{"compound": "adsorbed CH2CH on Ir(100)", "method": "r²SCAN+rVV10//rev-vdW-DF2", "remark": "the same calculation in rev-vdW-DF2 missed its lab check; some starts fell apart, so it may be short-lived", "ΔEf [CH4(g)/H2(g) reference] [eV]": 0.92}
{"compound": "TiSi2 thermal ALD with sequential Ti[N(CH3)2]4 and Si3H8 pulses on Si-terminated C54-type TiSi2(111)", "system": "doses: 10 Pa for 2 s then 100 Pa for 10 s, with 5 s purges", "method": "a mean-field microkinetic model on optB88-vdW//rev-vdW-DF2 (worse than guessing on published processes)", "remark": "this model missed its lab check; growth from the precursor alone may be false; the model has no sink for the precursor's carbon, so any that stays limits growth; saturation is unsure, as dense layers rebuild the surface; no growth of TiSi2, with solid SiC favoured; that may be false, as this functional puts deposition too far uphill; the precursor alone deposits more if its residues can form a compound", "net growth per cycle of silicon at a deposition temperature of 200 °C [atoms/nm²]": 0.00, "net growth per cycle of titanium at a deposition temperature of 200 °C [atoms/nm²]": 0.00, "net growth per cycle of silicon at a deposition temperature of 300 °C [atoms/nm²]": 0.00, "net growth per cycle of silicon at a deposition temperature of 400 °C [atoms/nm²]": 0.00, "net growth per cycle of titanium at a deposition temperature of 400 °C [atoms/nm²]": 0.00}
{"compound": "(101) face of alpha-cristobalite SiO2 carrying 4.9 hydroxyls per square nanometre as single silanols", "system": "C atom (in C4H10O2Sb; bonded to 2 H, O and C; C-O 1.43 Å, C-C 1.51 Å) of the adsorbed product of the step O-H* + Sb(OEt)3 → O-Sb(OEt)2* + EtOH, adsorption density 0.61 nm⁻²", "method": "r²SCAN on r²SCAN+rVV10 geometries", "remark": "the product may have lower forms; less sure, as electrons probably drifted into a level that the hole pulls down", "net Bader charge of the core-ionized carbon atom, core-hole charge included [e]": -0.55, "core-hole-induced increase in the adsorbate's Bader electron count (overestimates CT)": 0.08}
{"compound": "hydroxylated MgO(111), with 13.1 bridging OH per nm²", "system": "reaction O-H* + Ti(NMe2)4 → O-Ti(NMe2)3* + HNMe2 (first ligand exchange), periodic cell with a 0.91 nm² cross section", "method": "RPBE//r²SCAN+rVV10", "remark": "r2SCAN+rVV10 missed its lab check on barriers; a higher saddle may lie on the way; crowded by its periodic images", "activation energy from the adsorbed state [eV]": 1.92, "ΔE‡ relative to separated reactants [eV]": 2.58, "reverse activation energy relative to the adsorbed products [eV]": 0.86, "overall energy barrier including desorption (largest rise from any state to a subsequent one) [eV]": 2.58}
{"compound": "bixbyite In2O3", "space_group": "No. 206", "system": "zirconium–fluorine defect pair (Zr_In–F_i), q = +1, S = 1/2, 6-fold coordinated In site with a mean O–In distance of 2.19 Å, approximate C1 symmetry", "method": "PBEsol on HSE06 geometries", "remark": "a lower, rearranged state exists", "sum of F atomic spin populations [electrons]": 0.09, "sum of In atomic spin populations [electrons]": -0.01, "sum of O atomic spin populations [electrons]": 0.93, "sum of Zr atomic spin populations [electrons]": -0.01}
{"compound": "a regular As-As bond with added Cl near the interface of Al2O3 on As-terminated In0.5Ga0.5As(001)", "system": "1.2 Å into the In0.5Ga0.5As from interface 1, the upper As-terminated (001) face of In0.5Ga0.5As against Al2O3", "method": "hybrid DFT (HSE06)", "remark": "one site in one model; includes a wider rearrangement of the stack; not checked against measurements", "dissociation energy for release of a free Cl atom, defect charge q = +2 in both initial and final states [eV]": 2.36, "dissociation energy for release of a free Cl atom, defect charge q = +1 in both initial and final states [eV]": 2.43}
{"compound": "cubic BN", "system": "nitrogen on the boron site (NB), M_tot = 0 μ_B at q = 0, M_tot = 1 μ_B at q = -1", "method": "r²SCAN + one-dimensional multiphonon theory with HSE06 coupling", "remark": "a lower electronic state was found; such values missed their lab check badly, and real capture can be far faster", "σn (direct multiphonon, 300 K, q = 0) [cm²]": 1.3e-17}
{"compound": "polar orthorhombic (Pca21) Hf0.75Zr0.25O2 with Si on 6.25% of the cation sites", "system": "stress-free, one quasi-random Hf23Zr7Si2O64 cell, uniform polarization reversal through the tetragonal structure", "method": "DFT (LDA)", "remark": "the same calculation in r2SCAN+rVV10 missed its lab check; the tetragonal structure is distorted; real films switch at far lower fields", "intrinsic coercive field from max. dE/dP along the path, forward switching [MV/cm]": 28.5, "backward-switching intrinsic Ec, from the steepest gradient of the energy–polarization path [MV/cm]": 10.1}
{"compound": "reaction Cu(P(CH3)3)(Cp)* → Cu(cyclo[CCHCHCHCH])(P(CH3)3)* + H* on Al-terminated θ-CuAl2(001) precovered with 6.6 CH3 per nm²", "system": "simulation cell of 1.83 nm² in the surface plane", "method": "rev-vdW-DF2", "remark": "this method missed its lab check on clean surfaces' barriers; the layer rearranges into a higher form than its reference, and a lower one may exist; it binds differently on the clean surface", "coverage-induced shift of the transition-state energy from its clean-surface value, both relative to the gas phase [eV]": 1.17}
{"compound": "non-crystalline In–Ga–Zn oxide with [In]:[Ga]:[Zn] = 1:4:1", "system": "O atom (neighbours Ga at 1.90 Å (which has 4 O), Ga at 1.91 Å (3 O), In at 2.08 Å (4 O); 2.65 Å from the defect) at an O vacancy holding one H (charge 0; as H on metal; the missing O was bonded to 3 Ga; nearest metals Ga at 1.8 Å, Ga at 2.1 Å, Ga at 2.3 Å, Zn at 2.8 Å and Ga at 3.1 Å)", "method": "DFT (r2SCAN)", "remark": "not checked against measurements; a learned potential made the glass; this form is never the stable one in HSE06", "one-third of the trace of the ¹⁷O hyperfine tensor [MHz]": -62.4, "¹⁷O hyperfine principal value (smallest in magnitude) [MHz]": -54.0, "principal value of A(¹⁷O) with the second-largest magnitude [MHz]": -54.2, "principal value of A(¹⁷O) with the largest magnitude [MHz]": -78.9}
{"compound": "H loss from SiH3N(CH3)2* to give SiH2N(CH3)2* and H* on the Si-terminated (10-12) facet of NbSi2 already carrying 6.5 Br adatoms per nm²", "system": "simulation cell of 1.53 nm² in the surface plane", "method": "r²SCAN+rVV10//rev-vdW-DF2", "remark": "the same calculation in rev-vdW-DF2 missed its lab check on clean surfaces' barriers; the surface itself rearranges; the layer rearranges into a higher form than its reference, and a lower one may exist; getting through the layer probably has a higher barrier; it binds differently on the clean surface", "coverage-induced shift of the transition-state energy from its clean-surface value, both relative to the gas phase [eV]": 1.89}
{"compound": "4H-polytype SiC(000-1) with a single H on each top C atom, after it has adsorbed 12.2 O per nm²", "system": "lateral cell area of 0.98 nm²", "method": "r²SCAN+rVV10", "remark": "a rebuilt layer, which a real surface needn't reach; on the hexagonally stacked one of this polytype's two terraces", "q_Si from Bader analysis before modification, averaged over surface Si that will bond to 1 added O [e]": 2.90, "average Bader charge on surface Si atoms with 1 added O, after surface modification [e]": 3.05, "⟨d(Si–C)⟩ of the intact back bonds before modification for surface Si bonded to 1 of the added O atoms [Å]": 1.878, "avg. Si-C back bond length, modified surface, intact bonds, surface Si with 1 added O [Å]": 1.870}
{"compound": "clean TaC(100)", "system": "etch step SF6(g) → 2 F (each on 1 Ta) + SF4 (on 1 Ta), where the SF4 is held only through its F, with no bond from its S to the surface (SF6 breaking its S-F bond), lateral cell area of 1.29 nm²", "method": "RPBE//r²SCAN+rVV10", "remark": "not checked against measurements", "reaction energy relative to the separated reactants [eV]": -4.83}
{"compound": "reaction H2* + Cl* → HCl* + H* on Si-terminated CoSi2(111) precovered with 9.9 Cl per nm²", "system": "simulation cell of 1.12 nm² in the surface plane", "method": "r²SCAN+rVV10//rev-vdW-DF2", "remark": "the same calculation in rev-vdW-DF2 missed its lab check on clean surfaces' barriers; the layer has a lower arrangement that the search missed; the barrier may be too high, as the path starts above the reactants' lowest state; may include a further rebuilding of the surface; it binds differently on the clean surface", "coverage-induced shift of the transition-state energy from its clean-surface value, both relative to the gas phase [eV]": 1.73}
{"compound": "hexagonal La2O3", "system": "carbon substituting for lanthanum (CLa), N↑ − N↓ equivalent to 1 μB at q = -2 and 2 μB at q = -3, higher-lying local minimum at q = -3", "method": "DD-r²SCAN", "remark": "it has rearranged away from the named sites; one charge is never the lowest (negative U); the same atoms are lower as another defect; one vibration describes it poorly; such values missed their lab check", "Huang-Rhys parameter for charge state -2, from the relaxed geometry of charge state -3": 47, "effective vibrational energy ħΩ of the charge -2 state along the -2/-3 configuration coordinate [meV]": 20, "effective vibrational energy ħΩ of the charge -3 state along the -2/-3 configuration coordinate [meV]": 19}
{"compound": "the reaction cyclo[CH2CH2CH2CH2CH2CH2]* → cyclo[CH2CH2CH2CH2CH2CH]* + H* on Al/Ru-terminated RuAl(110)", "method": "RPBE//rev-vdW-DF2", "remark": "the reactant is unbound in this method, so this means little", "activation energy (Ea) relative to the adsorbed reactant state [eV]": 0.93}
{"compound": "Ba-substituted Pbca HfO2 (antipolar orthorhombic), Ba/(all cations) = 6.25%, compensating O vacancy site fraction = 3.12%", "system": "in-plane cell vectors of the polar phase's (111) plane scaled by +2% biaxial strain, own orientation of lowest energy, one special quasi-random Hf30Ba2O62 cell", "method": "DFT-PBEsol", "remark": "not checked against measurements", "relative energy with respect to the ferroelectric Pca2_1 film [meV per formula unit]": -9.9}
{"compound": "Ti(NMe2)4 adsorbed on bare Cu2O(111)", "system": "0.81 intact molecules per nm²", "method": "RPBE-D3//r²SCAN+rVV10", "remark": "not checked against measurements; partly dissociated, with a bond stretched by over 18%", "Ead (negative values indicate attraction to the surface) [eV]": -3.55}
{"compound": "adsorbate-free Ta(110)", "system": "surface Ta atom (bonded to 10 Ta, and to Cl of the adsorbate; 0.1 Å above the adsorbate-free surface's top heavy atom; one of 3 alike) beside the adsorbed product of the step SiH2Cl2 → SiH2Cl* + Cl*, adsorption density 0.81 nm⁻²", "method": "PBEsol ΔSCF on r²SCAN+rVV10 geometries", "remark": "its lab check passed, but had no case like this; the product may have lower forms", "Ta 4f7/2 core-level binding energy relative to EF (calibrated against one experimental peak) [eV]": 22.09, "tantalum 4f7/2 core-electron binding energy shift (ΔCEBE) from the same level in the substrate [eV]": 0.53}
{"compound": "silicon-rich hydrogenated amorphous silicon nitride (SiN:H) with 13% H (modelled as Si52N56H16)", "system": "reaction Si-N + HBr → Si-Br + H-N of one molecule with one Si-N bond, at one 1.75 Å bond picked as typical, with the attacked Si bonded to 1 H and 3 N, and the leaving N to 3 Si at angles of 108° and 133° to the bond, at the transition state", "method": "r²SCAN+rVV10", "remark": "the glass is a bond-switching model; the highest of 2 saddles", "imaginary-mode wavenumber with the rest of the host held rigid [cm^-1]": 1003, "leaving-group distance d(Si–N_lg) at the attacked Si [Å]": 1.82, "separation between the Si under attack and the incoming molecule's Br [Å]": 3.16, "r(Br_mol···H_transferred) [Å]": 1.70, "separation between the departing nitrogen and the hydrogen being transferred [Å]": 1.43}
{"compound": "non-crystalline In–Ga–Zn oxide with [In]:[Ga]:[Zn] = 3:1:1", "system": "H atom (neighbours Zn at 1.75 Å (which has 3 O), In at 1.85 Å (3 O); nearest O at 2.27 and 2.63 Å) at an O vacancy with one H 2.2 Å away (charge 0; as H on metal; the missing O was bonded to 2 In and 1 Ga; the metals nearest to the vacant site are In at 1.7 Å, Ga at 1.9 Å, In at 2.9 Å, Zn at 3.2 Å and In at 3.4 Å)", "method": "HSE06 on r²SCAN geometries", "remark": "a learned potential made the glass; it may ionize in a larger cell; this form is never the stable one in HSE06", "s-like net spin within the atom's PAW radius [electrons]": 0.062}
{"compound": "non-crystalline In–Ga–Zn oxide with [In]:[Ga]:[Zn] = 1:2:1", "system": "O atom (bonded to 1 In, 1 Ga and 1 Zn; 2.76 Å from the defect) at an O vacancy with two H 2.2 and 4.7 Å away (charge +2; as one H on metal and a hydroxyl; the missing O was bonded to 2 In, 1 Ga and 1 Zn; the metals nearest to the vacant site are Zn at 2.0 Å, Ga at 2.1 Å, In at 2.5 Å, In at 2.9 Å and Ga at 3.2 Å)", "method": "DFT (r2SCAN)", "remark": "not checked against measurements; a learned potential made the glass; without the cell's charged background, about 0.2 eV higher per unit of positive charge; with the core hole its sign may differ", "ΔEB(O 1s, initial state) with respect to the pristine-film O average [eV]": -0.56, "O 1s binding energy shift without final-state effects, relative to the same atom in the absence of the defect [eV]": -0.17}
{"compound": "atomic O on the Ru(0001) surface", "system": "the most weakly bound atom of an adsorbed layer of 15.7 O atoms/nm² (9 per cell), with the others left on the surface, most stable site", "method": "rev-vdW-DF2", "lowest of the three O normal-mode frequencies in a rigid host [cm^-1]": 499, "middle of the three vibrational frequencies of O (host atoms fixed) [cm^-1]": 503, "O vib. freq. (fixed host, max. of 3 modes) [cm^-1]": 558}
{"compound": "wurtzite AlN", "space_group": "P63mc", "system": "Hf on Al's site next to a vacancy of N, charge -2, atom: Hf with 4 N at 2.13 to 2.94 Å and 3 Al at 2.70 to 2.76 Å, part of the defect", "method": "PBEsol ΔSCF on r²SCAN geometries", "remark": "such values missed their lab check, which had only other elements; the frozen core may make Hf's shifts 10 to 20% too large", "ΔEB(Hf 4f) relative to Hf_Al (q = +1) [eV]": -3.33}
{"compound": "a-InZnO (In:Zn = 1:1)", "system": "O atom (bonded to 2 In and 1 Zn; to 3 In and 1 Zn without the defect; 3.63 Å from the defect) at an O vacancy with one H 2.2 Å away (charge -1; as H on metal; the missing O was bonded to 2 In and 1 Zn; the metals nearest to the vacant site are In at 1.6 Å, In at 1.8 Å, Zn at 2.3 Å, In at 3.2 Å and In at 3.3 Å)", "method": "DFT (r2SCAN)", "remark": "such values missed their lab check; a learned potential made the glass; the structure isn't a minimum in HSE06; it may ionize in a larger cell; metals trap two of the electrons, and in HSE06 such forms are almost never as stable as charge +1; the sign means little, as η is near 1", "C_Q(¹⁷O) [MHz]": -3.38, "quadrupolar asymmetry parameter ηQ": 0.91}
{"compound": "polar orthorhombic (Pca21) Hf0.5Zr0.5O2 with N on 3.12% of the anion sites and compensating vacancies on 1.56% of the O sites", "system": "film orientation (111), biaxial strain 0%, one Hf16Zr16O61N2 SQS, switching path: uniform, via Pbcm, oxygen through the cation planes", "method": "DFT (r2SCAN)", "remark": "not checked against measurements", "energy barrier for polarization reversal [meV per formula unit]": 177.1, "energy of the switched state referenced to the as-built state, dopants staying on the same sites [meV per formula unit]": 17.6, "Ps along c (ΔP/2) [μC/cm2]": 68.2}
{"compound": "ZnGaInO4", "space_group": "No. 10", "system": "nitrogen–tungsten defect pair (NO–WIn), Ga and Zn ordered in rows, charge +1, spin 1/2, on the In site with 6 O at a mean 2.19 Å and the O site with 1 Ga and 3 In at a mean 2.15 Å, about Cs symmetry, nucleus: Zn with 4 O at 1.96 to 2.02 Å, 3.64 Å from the atom with the most spin, mean of 2 alike", "method": "PBEsol on HSE06 geometries", "remark": "sensitive to the k-mesh; the isotropic part lacks core polarization", "⁶⁷Zn Fermi contact parameter a [MHz]": 0.86, "axial hyperfine parameter b(⁶⁷Zn) (where A∥ = a + 2b) [MHz]": 0.24}
{"compound": "ferroelectric orthorhombic HfO2", "system": "fluorine–scandium defect pair (FO–ScHf), charge -1, spin 1/2, on the O site with 3 Hf at a mean 2.10 Å, about C1 symmetry, nucleus: Hf with 7 O at 2.04 to 2.26 Å, 5.93 Å from the atom with the most spin", "method": "DD-PBE0 on HSE06 geometries", "remark": "hardly checked against measurements for such a metal; this charge is never the stable one; the electron may be partly the host's own; the orbital term is left out, and may be large; the isotropic part lacks core polarization", "A_iso(¹⁷⁷Hf) [MHz]": 15.3, "¹⁷⁷Hf dipolar HFC A_dip (A∥ = A_iso + 2A_dip) [MHz]": 0.41}
{"compound": "amorphous HfO2 on amorphous SiO2", "system": "interstitial O (charge +2; 5.4 Å into the amorphous HfO2 from the interface; nearest its centre are O at 0.0 Å, O at 1.4 Å and O at 1.4 Å) in a stack", "method": "PBEsol on HSE06 geometries", "remark": "atoms' shifts narrowly missed their lab check; one small model of the interface; includes a wider rearrangement of the stack", "initial-state contribution to the defect-induced Hf 4f binding-energy shift ΔEB of an individual atom 3.3 Å from the defect center (algebraically higher of 2 distinct shifts at that distance) [eV]": 0.22, "mean initial-state O 1s core-electron binding energy shift (ΔCEBE) induced by the defect on 2 atoms lying 3.3 Å from its centre [eV]": 0.06, "initial-state Hf 4f BE with the defect minus that without it, for one atom 3.4 Å from the defect center [eV]": 0.46}
{"compound": "α-GaN", "system": "zinc–fluorine defect pair (Zn_Ga–F_i), most stable geometry for each charge state", "method": "DFT (r2SCAN)", "remark": "the pair may not be bound; not checked against measurements", "(-/2-) CTL above the VBM [eV]": 0.94, "pressure coefficient of ε(-1/-2) − EV [meV/GPa]": -5, "pressure coefficient of EC − ε(-1/-2) [meV/GPa]": 41}
{"compound": "gaseous P(iPr)Cl2", "system": "name: dichloro(isopropyl)phosphine", "method": "binary-encounter-Bethe (BEB) theory on G0W0 levels//ωB97X-D3(BJ)", "remark": "not checked against measurements", "total electron ionization cross section at 70 eV [Å²]": 19.1, "total electron ionization cross section at 100 eV [Å²]": 18.3, "total electron ionization cross section at 200 eV [Å²]": 14.1, "total electron ionization cross section at 500 eV [Å²]": 8.06, "total electron ionization cross section at 1000 eV [Å²]": 4.83}
{"compound": "Nb adatom on free-standing O-doped 1H-MoSe2 monolayer (one upper-face Se replaced by O)", "system": "adsorption from the upper side, 81 sheet atoms per supercell", "method": "r²SCAN+rVV10", "HOMO energy relative to the vacuum level on the atom's side [eV]": -4.35, "lowest unoccupied level relative to vacuum on the atom side [eV]": -3.94}